DFT results

r2SCAN+rVV10 predicts that Cs2BeMn2Te4 in P42/mcm has a magnetic moment per atom of 0.00 Bohr magnetons per atom.

r2SCAN+rVV10 gives lead difluoride in P42/mnm a ΔEf of -2.46 eV atom⁻¹. When PbF2 (phase not stated) is measured, the formation enthalpy is -158.5 kcal/mol (single crystal, 298 K).

HSE06 hybrid DFT predicts that Mg3SiSe4I2 in Pnma has a computed electronic band gap of 3.20 eV.

r2SCAN meta-GGA gives K2Mg3SiP4 in C222 a ρ_calc of 2.07 g cm⁻³, a ΔE vs. competing phases of 29 meV atom⁻¹ and a cohesion energy of 3.19 eV atom⁻¹.